First-principles data

We ran GAM on Al8AgCuAu6La4 [I-42m, #121] and found that its ΔH_f is -0.20 eV atom⁻¹.
When In2Ba3Ge4 [C2/m, #12] is calculated with PBEsol+D3 (remark: doubtful: it includes the strain energy of another functional's geometry), the ΔH_f is -0.55 eV atom⁻¹.
When a two-dimensional crystal of silicon monotelluride (SiTe) [Cmc2_1, #36] (1L) is calculated with rev-vdW-DF2, the ΔH_f is 0.12 eV atom⁻¹.
When Sb4S2SeTe3 [Cm, #8] is calculated with LDA (remark: doubtful: it includes the strain energy of another functional's geometry), the ΔH_f is -0.18 eV atom⁻¹.